Simulation summary

At the RPBE//r²SCAN+rVV10 level, the etch step *GaCl2 + HCl(g) → *GaCl2-Cl + H (on 1 N), where Cl is shared with Ga and Ga (HCl splitting its H-Cl bond) on GaN(0001) with three Cl for every four top Ga atoms (1.05 nm² supercell) (remark: not checked against measurements; the polar slab has an unscreened field) shows a binding energy of the reactant on the surface before reaction (negative if bound) of 0.05 eV and a ΔE from the separated reactants to the product of 2.03 eV. At the RPBE//rev-vdW-DF2 level, HfH(NH2)Cl2(ads) on HfN(100) with Hf/N termination (remark: the same calculation in rev-vdW-DF2 missed its lab check) shows a formation energy taking Hf(s), HCl(g), NH3(g) and H2(g) as the reference states of -5.83 eV. According to DD-r²SCAN, the gold-selenium pair (AuSi–SeSi) in diamond cubic elemental silicon in Fd-3m (μ_tot(q = 0) = 1 μB, μ_tot(q = -1) = 0 μB) (remark: such values missed their lab check) has a Franck–Condon relaxation energy in charge state 0 after a vertical transition from charge state -1 of 0.15 eV, a Huang–Rhys S of the final charge state 0 after a vertical transition at the geometry of charge state -1 of 9.2, a 1D effective phonon energy ħΩ, charge 0, 0/-1 CCD of 16 meV, a Franck–Condon relaxation energy in charge state -1 after a vertical transition from charge state 0 of 0.13 eV, a Huang–Rhys S of the final charge state -1 after a vertical transition at the geometry of charge state 0 of 8.4 and a 1D effective phonon energy ħΩ, charge -1, 0/-1 CCD of 15 meV. According to PBEsol on rescaled r²SCAN geometries, an excess oxygen atom in a-Ta39Al14N47 (in one cell, highest saddle point of the easiest endless diffusion path, with Ta neighbours at 2.01, 2.03, 2.11 and 2.45 Å, ZPE neglected) (remark: not checked against measurements; a lower path may have been missed; for H in metallic glasses such barriers are mostly above the measured ones; a learned potential made the glass) has an activation energy for permeation per atom relative to triplet O2 gas of -1.64 eV.